DFT results

Si0.5Ge0.5(100)-(2×1), with one Cl on each dimer atom, etch step (*Si)SiCl3 + H(g) → *Si• + SiHCl3(g) (H• breaking the last Si-Si back bond; once the site has reacted with 2 Cl2), at a site where one Si atom starts bonded to Cl at 2.05, Cl at 2.06, Cl at 2.06, Si at 2.46 Å, 1.22 nm² cell | r²SCAN+rVV10 (remark: includes the strain of a crowded layer; one random arrangement of the alloy; the saddle covers only part of the step) | r(Si-H) at the TS, bond formed: 1.96 Å | Si···Si separation in the transition state, a bond that is broken: 2.47 Å | lower bound on the barrier's imaginary frequency along the reaction coordinate at the transition state: 291 1/cm